crystal & space group & system & theory & remark & result & expt. \\
\hline
C$_{6}$H$_{5}$FN$_{2}$ & P$\bar{1}$ & - & r2SCAN+D3(BJ) & doubtful & effective mass of electrons 5.38 m₀ & - \\
Pb3Zn4S7 & Cm & - & SG4 & doubtful: it includes the strain energy of another functional's geometry & formation enthalpy -0.5 eV per atom & - \\
indium sesquitelluride (In$_{2}$Te$_{3}$) & Cmc2$_{1}$ & biaxial ε$_{∥}$ = -0.5%, (001) plane & HSE06+D3 & - & cell parameter a 4.358 angstrom; unit-cell parameter b 21.71 angstrom; c-axis lattice parameter 7.156 angstrom; crystallographic density D$_{x}$ 6.009 g/cc; average distance from each atom to its closest neighbor 2.804 angstrom; shortest Te–neighbor distance in the first coordination shell 2.747 angstrom & unstrained In2Te3 (sphalerite, F-43m): density 5.8 g/cm³ (high-temperature form) \\
GeIF$_{3}$ & Cmc2$_{1}$ & at 3 GPa & r2SCAN+rVV10 & - & effective mass of electrons 0.50 m₀ & - \\
Al$_{2}$Ga$_{2}$NAs$_{3}$ & P$\bar{4}$m2 & biaxial ε$_{∥}$ = +2.25%, (001) plane & r2SCAN+D3(BJ) & - & theoretical energy gap 0.9 eV & - \\
Cs3GaF6 & I4/mmm & - & DFT-PBEsol & - & formation enthalpy -2.8 eV per atom & - \\
tantalum vanadium cobalt germanide TaV$_{3}$Co$_{4}$Ge$_{4}$ & Cc & - & MACE-MPA-0 (machine-learned potential) & - & formation enthalpy -0.3 eV per atom & - \\
scandium zirconium oxide Sc$_{4}$ZrO & C2/c & uniaxial strain ∥ [100]: +1.5% & DFT-r2SCAN & - & maximum first-shell Sc–neighbour separation r$_{max}$ 2.272 angstrom; avg. transverse strain ε$_{T}$ -0.376 % & - \\
CaInBr6 & Fm-3m & - & DFT-r2SCAN & - & volume per atom 42 Å^3/atom & - \\
InB3P4 & P-4m2 & - & r2SCAN+rVV10 & doubtful: the gap is so narrow that the bands may be crossed or inverted & theoretical E$_{g}$ (direct) 0.157 eV & - \\
HgZnCdMgTe$_{4}$ & Pmm2 & uniaxial strain ∥ [010]: -2% & DFT-r2SCAN & - & effective mass of electrons 0.10 m₀ & - \\
Ta-W-Mo compound Ta$_{2}$W$_{3}$Mo$_{2}$ & R$\bar{3}$m & - & HSEsol+SOC & - & volume per atom 16 Å^3/atom & - \\